Calculated properties

Bi4ZnMgBa4 in I222 by HSE → enthalpy of mixing ΔH_mix from the Ibam end members Ba2MgBi2 and Ba2ZnBi2 3.748 meV atom⁻¹